formula & system & method & remark & result \\
\hline
clean Si(001)-2×1 & band of the Sn-H stretch of SnH3 bonded to Ge (one mode per cell) at the reacting site after the step SnH4(g) → SnH3* + H* (at neighbouring atoms of two dimers in one row (bare Ge and bare Ge)), 2.4 nm² cell & rev-vdW-DF2 & not checked against measurements; the product may have lower forms & IR band intensity per simulation cell (electric field along the surface normal) 20 km/mol \\
α-cristobalite SiO2(101) surface with 4.9 single silanol groups per nm² & band of the rock of CH3 bonded to N (mixed with the antisymmetric N-C stretch of CH3 bonded to N; the 3rd highest in wavenumber of 3 such; one mode per cell) at the reacting site after the step O-SiMe3* + Sn(NMe2)4 → O-Sn(NMe2)3* + SiMe3(NMe2) (earlier: SiMe3(NMe2) binds at O-H and loses NMe2 as HNMe2), 1.6 nm² cell & PBEsol & not checked against measurements; the product may have lower forms; rough, from few k-points & total in-plane IR intensity per cell (both components added) 1.5 km/mol \\